DFT results

Crystal	Space group	Case	Method	Remark	Energy relative to the CsCl type structure [meV/atom]
TiBi	P6$_3$/mmc, no. 194	NiAs-type before relaxation	LAK	doubtful: it includes the strain energy of another functional's geometry	-291.4